Simulation summary

Task: estimate the r²SCAN+D3(BJ)-ATM result for Zn₂SnSiN₄(0 1 0) (space group #31) (11.2 Å film).
Answer: theoretical smallest direct gap 1.569 eV